Formula	Space group	Functional	Remark	Elastic stiffness c11 [GPa]	Elastic stiffness c12 [GPa]	Elastic stiffness c13 [GPa]	Elastic stiffness c33 [GPa]	Elastic stiffness c44 [GPa]
rhombohedral CaCu4Sb2	R-3m	MACE-MPA-0 (machine-learned potential)	doubtful: the cell is unstable against strain in DFT	113.9	51.07	39.09	76.43	-21.75